Relaxed structures from a DFT study of interstitial H near the interface of amorphous SiO2 on β-Ga2O3(-201)

They can include metastable forms and reference structures, such as a clean host or a free molecule. Learned potentials proposed many of the starting structures, and made any amorphous part.

A periodic cell (Ga60HO156Si33, charge +1), relaxed in r2SCAN:
250
Lattice="10.5862 0 0 0.3246 10.5813 0 0 0 27.0751" pbc="T T T"
Ga 4.15 6.806 0.237
Ga 7.98 0.605 0.323
Ga 10.288 2.852 0.576
Ga 1.76 4.784 0.706
O 9.782 1.089 0.814
O 8.022 9.41 0.848
O 3.507 5.193 0.875
O 5.856 7.166 0.861
O 8.989 6.497 1.045
O 2.055 0.345 1.226
O 1.412 3.058 1.155
O 3.115 8.035 1.299
Ga 6.351 8.847 1.297
O 10.743 8.867 1.268
O 6.924 1.624 1.385
O 4.111 2.398 1.49
O 9.055 3.793 1.516
O 6.315 4.472 1.477
O 5.132 10.136 1.503
O 0.837 6.016 1.744
Ga 4.565 4.097 2.246
Ga 9.013 8.567 2.229
Ga 0.174 0.091 2.263
Ga 5.31 1.22 2.346
Ga 7.43 3.185 2.28
Ga 6.589 6.117 2.307
Ga 1.66 7.546 2.342
Ga 2.476 2.115 2.429
Ga 9.722 5.317 2.42
Ga 3.546 9.646 2.416
O 7.184 8.035 2.941
O 0.8 1.516 3.328
O 1.712 9.279 3.299
O 9.537 10.087 3.25
O 2.981 3.697 3.416
O 5.104 5.689 3.388
O 3.493 0.751 3.467
O 5.788 2.873 3.461
O 8.006 5.42 3.461
O 6.378 0.107 3.628
O 8.539 2.287 3.645
O 9.708 7.291 3.578
O 10.718 4.37 3.717
H 8.835 6.803 3.652
O 4.542 8.538 3.656
O 2.355 6.543 3.77
Ga 8.037 0.619 4.193
Ga 10.238 2.669 4.224
Ga 1.842 4.837 4.25
Ga 4.078 6.873 4.292
Ga 6.189 9.063 4.267
Ga 1.546 9.434 5.216
Ga 3.416 0.939 5.324
Ga 5.592 3.079 5.278
Ga 7.768 5.216 5.326
Ga 9.951 7.332 5.519
O 1.079 7.759 5.824
O 3.224 9.831 5.828
O 5.104 1.401 5.87
O 7.293 3.539 5.851
O 9.469 5.62 5.907
O 0.049 0.036 6.004
O 6.586 6.429 6.019
O 8.71 8.539 6.045
O 7.894 0.726 6.06
O 2.256 2.148 6.078
O 10.099 2.807 6.083
O 4.441 4.263 6.078
O 1.682 4.92 6.103
O 3.862 7.029 6.119
O 6.014 9.169 6.087
Ga 6.09 0.371 7.149
Ga 0.706 1.555 7.096
Ga 8.3 2.462 7.096
Ga 2.902 3.667 7.13
Ga 10.517 4.529 7.141
Ga 5.061 5.79 7.121
Ga 2.106 6.66 7.112
Ga 7.182 7.939 7.144
Ga 4.233 8.808 7.132
Ga 9.382 10.068 7.083
O 9.503 1.218 8.099
O 3.281 5.41 8.13
O 0.526 6.104 8.104
O 5.45 7.552 8.105
O 2.687 8.204 8.111
O 7.605 9.694 8.102
O 4.846 10.363 8.113
O 6.775 1.888 8.174
O 1.112 3.316 8.168
O 8.953 3.946 8.18
O 10.426 8.94 8.233
O 1.712 0.482 8.317
O 6.114 4.716 8.312
O 8.261 6.812 8.287
O 3.93 2.609 8.374
Ga 7.783 5.151 8.931
Ga 9.94 7.285 8.868
Ga 1.518 9.392 8.874
Ga 3.379 0.948 8.995
Ga 5.599 3.071 8.989
Ga 9.351 1.343 9.957
Ga 3.132 5.527 9.998
Ga 5.271 7.674 9.979
Ga 7.428 9.827 9.982
Ga 0.962 3.424 10.058
O 7.002 8.088 10.401
O 9.165 10.237 10.395
O 4.833 5.962 10.465
O 0.428 1.764 10.579
O 2.646 3.873 10.617
O 2.017 6.776 10.747
O 9.82 7.309 10.704
O 4.18 8.929 10.676
O 1.316 9.425 10.701
O 5.972 0.383 10.821
O 3.151 1.149 10.802
O 5.619 3.245 10.837
O 7.667 5.203 10.794
O 10.359 4.579 10.928
O 8.32 2.289 11.277
Ga 7.977 7.045 11.627
Ga 10.224 9.177 11.626
Ga 0.5 6.179 11.707
Ga 2.693 8.372 11.746
Ga 5.739 4.926 11.823
Ga 1.492 0.705 11.922
Ga 6.426 1.849 11.994
Ga 3.547 2.81 12.037
Ga 8.774 4.138 11.999
Ga 4.665 10.46 11.968
O 8.643 8.663 12.468
O 6.369 6.485 12.627
O 10.382 0.173 12.65
O 2.941 10.004 12.698
O 4.763 1.594 12.802
O 0.702 7.862 12.831
O 1.929 2.311 12.938
O 4.199 4.43 12.851
Ga 9.127 1.409 12.97
O 1.432 5.154 13.014
O 8.976 5.954 12.956
O 3.656 7.281 12.982
O 6.98 3.695 13.169
O 5.704 9.378 13.18
O 7.476 0.749 13.353
O 9.692 3.108 13.36
Ga 3.098 5.698 13.624
Ga 7.479 9.516 13.565
Ga 5.381 7.644 13.714
Ga 0.849 3.544 13.755
Si 8.417 6.577 14.436
O 7.383 7.849 14.536
Si 0.565 7.887 14.468
Si 6.986 3.87 14.832
O 0.878 9.386 14.939
O 1.673 6.859 15.055
O 9.783 7.231 15.053
O 7.795 5.256 15.17
O 4.804 7.237 15.386
O 7.659 2.551 15.51
O 5.494 3.97 15.493
O 0.734 4.199 15.461
O 9.248 0.389 15.592
O 3.142 5.151 15.65
Si 1.506 5.501 15.962
Si 0.48 10.445 16.088
O 1.127 1.156 16.281
Si 8.096 1.262 16.377
O 3.224 2.78 16.404
Si 4.174 4.08 16.4
Si 4.827 8.034 16.749
O 3.88 9.375 16.83
O 6.843 0.35 16.864
O 6.355 8.482 17.128
Si 2.101 2.012 17.284
O 0.958 5.956 17.383
O 0.501 9.558 17.428
O 8.902 1.707 17.696
O 4.471 4.557 17.924
O 4.222 7.132 17.973
Si 6.733 9.796 17.98
O 2.994 1.06 18.211
O 8.096 4.14 18.152
O 1.283 2.971 18.311
Si 3.792 10.117 18.282
O 9.129 6.431 18.68
Si 8.442 2.725 18.845
Si 4.856 5.9 18.787
O 6.457 6.122 18.77
Si 10.75 6.282 18.76
O 5.35 10.142 18.81
Si 0.984 9.217 18.936
O 7.984 9.532 18.988
Si 7.886 5.465 19.065
O 2.575 9.443 19.143
O 0.728 7.673 19.307
O 7.063 2.201 19.531
Si 0.609 3.453 19.717
O 0.519 5.066 19.747
O 9.703 2.831 19.847
O 10.539 10.115 19.826
Si 8.988 9.803 20.24
O 4.295 5.889 20.307
O 7.874 4.977 20.609
Si 6.925 1.562 21.023
O 1.412 3.052 21.042
O 8.075 0.447 21.093
O 5.462 0.911 21.25
O 9.088 8.557 21.279
O 3.295 10.308 21.72
Si 4.381 5.596 21.913
Si 7.286 4.354 21.988
O 7.315 2.737 22.059
Si 4.132 0.826 22.162
O 3.531 2.304 22.24
O 5.724 4.729 22.158
Si 2.324 3.351 22.337
O 3.018 4.81 22.332
O 0.879 8.807 22.51
Si 9.821 8.665 22.725
Si 2.155 9.789 22.809
O 4.514 6.895 22.886
O 8.266 4.924 23.133
O 1.185 0.586 23.332
O 9.335 7.354 23.55
O 9.277 10.015 23.466
O 4.587 0.464 23.672
O 1.433 3.119 23.706
O 3.05 9.182 24.012
Si 8.273 6.23 24.079
O 6.745 6.675 24.205
Si 0.901 1.747 24.388
Si 5.218 7.164 24.35
Si 4.384 9.885 24.643
O 9.906 1.615 24.743
O 5.481 8.732 24.735
Si 8.976 0.251 24.854
O 4.295 6.569 25.529
O 7.652 0.737 25.615
O 8.714 5.795 25.564
O 1.622 1.478 25.842
O 9.877 9.696 25.895
O 4.041 10.51 26.104
O 0.23 7.235 26.296
O 1.76 9.41 26.329
Si 2.227 0.2 26.659
O 10.724 4.652 26.723
Si 9.776 6.045 26.72
Si 0.336 8.791 26.675

A periodic cell (Ga60HO156Si33, charge +1), relaxed in r2SCAN:
250
Lattice="10.5862 0 0 0.3246 10.5813 0 0 0 27.0751" pbc="T T T"
Ga 4.094 6.847 0.298
Ga 7.982 0.611 0.35
Ga 10.265 2.91 0.622
Ga 1.76 4.781 0.697
O 9.769 1.126 0.85
O 3.506 5.187 0.879
O 5.816 7.189 0.909
O 8.048 9.428 0.944
O 1.415 3.052 1.144
O 8.977 6.579 1.052
O 2.049 0.349 1.208
Ga 6.363 8.855 1.337
O 10.729 8.943 1.257
O 6.939 1.648 1.409
O 3.021 8.016 1.385
O 4.103 2.395 1.469
O 9.061 3.893 1.533
O 6.282 4.491 1.452
O 5.114 10.124 1.492
O 0.818 5.998 1.691
Ga 9.029 8.304 2.139
Ga 0.244 0.107 2.171
Ga 4.552 4.098 2.221
Ga 5.298 1.222 2.314
Ga 7.437 3.262 2.276
Ga 6.571 6.111 2.338
Ga 2.476 2.11 2.421
Ga 3.538 9.598 2.429
Ga 1.503 7.532 2.465
Ga 9.709 5.436 2.552
O 7.218 7.978 2.963
O 0.789 1.506 3.304
O 1.692 9.307 3.339
O 2.999 3.665 3.426
O 7.968 5.314 3.439
O 5.094 5.657 3.411
O 10.055 7.318 3.423
O 9.512 10.104 3.362
O 3.482 0.734 3.451
O 5.797 2.854 3.456
O 6.343 0.068 3.594
O 8.546 2.311 3.613
O 0.157 4.357 3.724
O 4.566 8.513 3.661
O 2.348 6.508 3.791
Ga 7.88 0.755 4.212
Ga 10.246 2.664 4.21
H 9.97 9.809 4.165
Ga 1.863 4.799 4.266
Ga 4.068 6.856 4.29
Ga 6.224 9.008 4.274
Ga 3.426 0.93 5.306
Ga 5.579 3.089 5.267
Ga 7.771 5.21 5.292
Ga 9.947 7.285 5.313
Ga 1.602 9.375 5.269
O 7.287 3.53 5.846
O 1.053 7.725 5.848
O 3.265 9.818 5.84
O 5.115 1.393 5.856
O 9.472 5.611 5.875
O 0.358 10.571 5.948
O 6.583 6.413 6.005
O 8.739 8.513 5.961
O 7.878 0.723 6.059
O 2.253 2.125 6.066
O 10.093 2.782 6.069
O 4.426 4.255 6.077
O 1.68 4.893 6.114
O 3.858 7.018 6.119
O 6.036 9.155 6.085
Ga 6.09 0.358 7.149
Ga 0.696 1.541 7.081
Ga 8.294 2.458 7.096
Ga 2.893 3.649 7.135
Ga 10.513 4.525 7.123
Ga 5.058 5.779 7.117
Ga 2.093 6.641 7.113
Ga 7.207 7.912 7.107
Ga 4.25 8.781 7.143
Ga 9.386 10.025 7.061
O 9.505 1.193 8.075
O 3.282 5.395 8.13
O 0.536 6.064 8.128
O 5.461 7.533 8.099
O 2.687 8.19 8.106
O 7.628 9.668 8.075
O 4.859 10.344 8.118
O 6.778 1.869 8.179
O 1.106 3.29 8.156
O 8.955 3.936 8.167
O 10.428 8.925 8.227
O 1.71 0.458 8.287
O 6.114 4.699 8.303
O 8.267 6.797 8.265
O 3.931 2.587 8.362
Ga 9.947 7.264 8.844
Ga 7.782 5.141 8.919
Ga 1.518 9.374 8.871
Ga 3.374 0.929 8.981
Ga 5.597 3.057 8.984
Ga 9.353 1.327 9.939
Ga 0.959 3.411 10.046
Ga 3.132 5.513 9.995
Ga 5.275 7.654 9.975
Ga 7.434 9.807 9.961
O 7.007 8.072 10.385
O 9.167 10.224 10.382
O 4.835 5.944 10.461
O 0.428 1.748 10.562
O 2.645 3.856 10.606
O 2.02 6.764 10.746
O 9.822 7.297 10.687
O 4.181 8.91 10.668
O 1.318 9.415 10.695
O 5.976 0.362 10.803
O 3.147 1.129 10.787
O 5.619 3.231 10.83
O 7.669 5.191 10.782
O 10.36 4.564 10.922
O 8.322 2.275 11.263
Ga 7.981 7.031 11.615
Ga 10.223 9.162 11.614
Ga 0.498 6.168 11.697
Ga 2.695 8.356 11.743
Ga 5.74 4.91 11.823
Ga 1.491 0.689 11.911
Ga 6.427 1.829 11.976
Ga 3.545 2.795 12.028
Ga 8.774 4.125 11.989
Ga 4.665 10.442 11.953
O 8.642 8.65 12.456
O 10.38 0.16 12.639
O 6.371 6.475 12.618
O 2.942 9.99 12.689
O 4.762 1.576 12.783
O 4.195 4.415 12.846
O 0.702 7.854 12.823
O 1.926 2.297 12.926
O 8.978 5.943 12.945
Ga 9.127 1.397 12.957
O 1.431 5.142 13.005
O 3.659 7.266 12.98
O 6.976 3.689 13.161
O 5.704 9.365 13.167
O 7.475 0.738 13.339
O 9.691 3.095 13.35
Ga 3.096 5.685 13.62
Ga 7.479 9.505 13.551
Ga 0.849 3.532 13.746
Ga 5.384 7.631 13.712
Si 8.418 6.568 14.425
O 7.383 7.84 14.526
Si 0.563 7.881 14.461
Si 6.983 3.865 14.825
O 0.874 9.379 14.937
O 1.671 6.85 15.046
O 9.781 7.224 15.043
O 7.796 5.247 15.16
O 4.807 7.233 15.386
O 7.652 2.543 15.501
O 5.494 3.972 15.492
O 0.737 4.189 15.452
O 9.249 0.389 15.589
O 3.14 5.149 15.651
Si 1.502 5.495 15.957
Si 0.48 10.442 16.083
O 1.132 1.152 16.273
Si 8.095 1.26 16.373
O 3.229 2.78 16.406
Si 4.176 4.082 16.404
Si 4.83 8.03 16.749
O 3.882 9.372 16.827
O 6.845 0.346 16.865
O 6.358 8.479 17.127
Si 2.102 2.009 17.28
O 0.943 5.953 17.372
O 0.498 9.562 17.428
O 8.899 1.716 17.69
O 4.472 4.561 17.929
O 4.224 7.133 17.976
Si 6.734 9.793 17.981
O 2.994 1.057 18.207
O 8.094 4.149 18.162
O 1.28 2.967 18.304
Si 3.792 10.114 18.28
O 9.126 6.437 18.689
Si 8.44 2.729 18.843
Si 4.853 5.904 18.799
O 6.455 6.125 18.791
Si 10.746 6.282 18.755
O 5.349 10.138 18.809
Si 0.982 9.216 18.935
O 7.982 9.53 18.992
Si 7.886 5.469 19.082
O 2.573 9.443 19.141
O 0.731 7.67 19.3
O 7.062 2.206 19.53
Si 0.608 3.451 19.71
O 0.52 5.064 19.738
O 9.703 2.829 19.844
O 10.536 10.109 19.83
Si 8.983 9.803 20.246
O 4.288 5.903 20.318
O 7.883 4.983 20.627
Si 6.92 1.569 21.023
O 1.411 3.052 21.034
O 8.069 0.452 21.093
O 5.452 0.924 21.238
O 9.078 8.562 21.291
O 3.28 10.319 21.718
Si 4.374 5.601 21.925
Si 7.282 4.361 22.002
O 7.31 2.742 22.062
Si 4.123 0.834 22.152
O 3.523 2.311 22.242
O 5.719 4.736 22.158
Si 2.315 3.356 22.334
O 3.008 4.815 22.332
O 0.86 8.811 22.536
Si 9.797 8.671 22.744
Si 2.139 9.801 22.811
O 4.498 6.885 22.919
O 8.246 4.932 23.162
O 1.159 0.598 23.321
O 9.25 10.025 23.478
O 9.29 7.37 23.573
O 4.595 0.474 23.658
O 1.416 3.129 23.698
O 3.047 9.206 24.01
Si 8.245 6.233 24.119
O 6.708 6.642 24.273
Si 0.881 1.758 24.38
Si 5.191 7.169 24.389
Si 4.392 9.899 24.632
O 9.887 1.631 24.739
O 5.487 8.744 24.718
Si 8.965 0.266 24.862
O 7.644 0.731 25.645
O 8.712 5.817 25.602
O 4.246 6.637 25.58
O 1.617 1.477 25.823
O 9.895 9.726 25.9
O 4.056 10.533 26.092
O 0.231 7.259 26.312
O 1.786 9.41 26.32
Si 2.239 0.212 26.638
O 10.722 4.657 26.702
Si 9.794 6.058 26.744
Si 0.355 8.816 26.67

A periodic cell (Ga60HO156Si33, net moment 1 μB), relaxed in r2SCAN:
250
Lattice="10.5862 0 0 0.3246 10.5813 0 0 0 27.0751" pbc="T T T"
Ga 4.057 6.867 0.243
Ga 7.998 0.593 0.328
Ga 10.237 2.928 0.652
Ga 1.779 4.769 0.653
O 9.759 1.143 0.837
O 3.536 5.173 0.804
O 5.807 7.217 0.8
O 8.052 9.397 0.853
O 8.973 6.536 1.047
O 1.411 3.052 1.116
O 2.064 0.347 1.208
O 10.763 8.902 1.242
Ga 6.373 8.871 1.283
O 6.907 1.614 1.361
O 3.038 8.015 1.363
O 4.11 2.393 1.469
O 6.341 4.457 1.468
O 5.12 10.122 1.504
O 9.062 3.895 1.659
O 0.874 6.003 1.659
Ga 4.55 4.087 2.223
Ga 6.493 6.133 2.187
Ga 9.059 8.49 2.233
Ga 0.155 0.1 2.271
Ga 5.29 1.206 2.346
Ga 7.435 3.144 2.269
Ga 2.465 2.108 2.403
Ga 1.513 7.559 2.435
Ga 3.524 9.617 2.418
Ga 9.794 5.484 2.503
O 7.203 7.988 2.935
O 9.529 10.061 3.246
O 0.79 1.542 3.309
O 5.068 5.7 3.326
O 1.716 9.321 3.322
O 5.791 2.879 3.446
O 2.985 3.684 3.401
O 10.044 7.291 3.413
O 3.497 0.754 3.454
O 6.375 0.095 3.616
O 7.968 5.603 3.589
O 8.525 2.272 3.654
O 0.139 4.397 3.748
H 7.997 6.576 3.719
O 4.549 8.535 3.659
O 2.333 6.53 3.79
Ga 8.041 0.589 4.193
Ga 10.227 2.689 4.216
Ga 1.861 4.815 4.268
Ga 4.058 6.874 4.279
Ga 6.196 9.052 4.27
Ga 1.555 9.428 5.23
Ga 3.418 0.936 5.31
Ga 5.588 3.073 5.264
Ga 9.972 7.328 5.309
Ga 7.795 5.191 5.513
O 3.234 9.834 5.844
O 5.108 1.398 5.87
O 7.298 3.498 5.859
O 9.509 5.644 5.92
O 1.062 7.767 5.861
O 0.057 0.037 6.012
O 8.729 8.499 5.992
O 7.897 0.702 6.065
O 2.265 2.145 6.083
O 10.1 2.808 6.085
O 4.449 4.262 6.078
O 1.697 4.911 6.123
O 6.577 6.421 6.052
O 3.862 7.027 6.117
O 6.019 9.165 6.096
Ga 9.402 10.028 7.048
Ga 6.1 0.359 7.141
Ga 0.712 1.551 7.093
Ga 8.319 2.429 7.107
Ga 2.913 3.659 7.133
Ga 10.539 4.531 7.148
Ga 5.045 5.793 7.14
Ga 2.097 6.666 7.109
Ga 7.201 7.936 7.137
Ga 4.24 8.805 7.136
O 9.516 1.207 8.103
O 3.292 5.408 8.137
O 5.452 7.55 8.116
O 2.697 8.198 8.127
O 7.626 9.67 8.095
O 4.864 10.355 8.132
O 6.788 1.864 8.192
O 1.118 3.302 8.178
O 8.95 3.951 8.168
O 0.559 6.075 8.157
O 1.716 0.482 8.33
O 6.118 4.708 8.321
O 8.26 6.803 8.299
O 10.423 8.941 8.255
O 3.935 2.607 8.386
Ga 9.949 7.271 8.849
Ga 7.785 5.144 8.948
Ga 1.521 9.389 8.875
Ga 3.388 0.942 8.996
Ga 5.611 3.057 8.99
Ga 9.352 1.342 9.95
Ga 3.133 5.524 9.995
Ga 5.272 7.674 9.98
Ga 7.431 9.823 9.967
Ga 0.96 3.42 10.059
O 7 8.091 10.419
O 9.158 10.245 10.42
O 4.832 5.964 10.482
O 0.421 1.765 10.603
O 2.641 3.876 10.632
O 9.821 7.306 10.702
O 4.187 8.926 10.696
O 1.32 9.425 10.709
O 5.977 0.369 10.834
O 3.154 1.147 10.809
O 5.617 3.238 10.846
O 7.663 5.198 10.812
O 2.029 6.772 10.77
O 10.357 4.572 10.945
O 8.319 2.288 11.288
Ga 7.984 7.043 11.629
Ga 10.224 9.172 11.623
Ga 0.5 6.178 11.702
Ga 5.745 4.924 11.823
Ga 2.694 8.372 11.753
Ga 1.493 0.698 11.924
Ga 6.426 1.84 11.995
Ga 3.553 2.8 12.031
Ga 8.776 4.135 12.013
Ga 4.668 10.454 11.972
O 8.653 8.651 12.487
O 6.373 6.48 12.644
O 10.386 0.163 12.666
O 2.943 10.002 12.71
O 4.766 1.588 12.811
O 0.701 7.857 12.838
Ga 9.129 1.405 12.947
O 4.206 4.42 12.859
O 1.937 2.305 12.95
O 1.424 5.155 13.027
O 8.974 5.95 12.969
O 3.655 7.284 13.002
O 6.981 3.697 13.183
O 5.703 9.379 13.199
O 7.481 0.748 13.367
O 9.691 3.1 13.374
Ga 3.099 5.688 13.602
Ga 7.482 9.515 13.563
Ga 5.383 7.641 13.72
Ga 0.85 3.536 13.754
Si 8.413 6.579 14.442
Si 0.56 7.883 14.471
O 7.383 7.852 14.552
Si 6.985 3.873 14.838
O 0.874 9.383 14.946
O 1.669 6.863 15.068
O 9.78 7.229 15.064
O 7.792 5.258 15.186
O 4.813 7.237 15.399
O 7.655 2.556 15.525
O 5.493 3.967 15.505
O 0.737 4.191 15.466
O 9.24 0.38 15.611
O 3.14 5.152 15.657
Si 1.504 5.5 15.959
Si 0.475 10.442 16.089
O 1.12 1.156 16.285
Si 8.089 1.262 16.38
O 3.222 2.779 16.42
Si 4.17 4.082 16.403
Si 4.83 8.038 16.755
O 3.884 9.382 16.833
O 6.831 0.356 16.872
O 6.355 8.486 17.149
Si 2.09 2.013 17.289
O 0.952 5.95 17.384
O 0.503 9.557 17.433
O 8.888 1.707 17.706
O 4.468 4.561 17.928
O 4.216 7.139 17.978
Si 6.728 9.806 17.991
O 2.974 1.058 18.222
O 8.075 4.142 18.159
O 1.268 2.97 18.316
Si 3.788 10.119 18.287
O 9.118 6.433 18.675
Si 8.422 2.726 18.848
Si 4.847 5.905 18.788
O 6.449 6.13 18.783
Si 10.74 6.283 18.753
O 5.343 10.153 18.819
Si 0.985 9.213 18.937
O 7.981 9.548 18.999
Si 7.877 5.469 19.072
O 2.576 9.431 19.145
O 0.719 7.67 19.306
O 7.046 2.202 19.54
Si 0.589 3.457 19.717
O 0.501 5.069 19.745
O 9.683 2.837 19.849
O 10.546 10.117 19.829
Si 8.995 9.813 20.245
O 4.278 5.892 20.303
O 7.874 4.984 20.617
Si 6.93 1.562 21.035
O 1.378 3.064 21.049
O 8.101 0.468 21.095
O 5.486 0.877 21.27
O 9.086 8.563 21.278
O 3.306 10.297 21.701
Si 4.371 5.602 21.909
Si 7.279 4.362 21.996
Si 4.125 0.833 22.142
O 3.538 2.318 22.133
O 7.307 2.745 22.065
O 5.715 4.736 22.149
Si 2.326 3.35 22.319
O 3.011 4.813 22.326
O 0.877 8.798 22.508
Si 9.815 8.664 22.73
Si 2.152 9.792 22.791
O 4.498 6.906 22.868
O 8.25 4.93 23.147
O 1.174 0.6 23.265
O 9.308 7.355 23.544
O 9.274 10.013 23.466
O 4.526 0.542 23.681
O 1.474 3.106 23.704
O 3.047 9.208 24.001
Si 8.247 6.238 24.097
O 6.71 6.661 24.209
Si 5.197 7.202 24.334
Si 0.916 1.732 24.368
O 5.511 8.781 24.618
Si 4.387 9.912 24.625
O 9.918 1.623 24.701
Si 8.995 0.263 24.849
O 4.245 6.685 25.52
O 7.668 0.731 25.612
O 8.681 5.824 25.584
O 1.659 1.422 25.789
O 9.939 9.735 25.884
O 4.076 10.477 26.111
O 10.793 7.244 26.274
O 1.81 9.368 26.317
Si 2.252 0.172 26.654
O 10.674 4.644 26.711
Si 9.764 6.056 26.734
Si 0.367 8.793 26.668
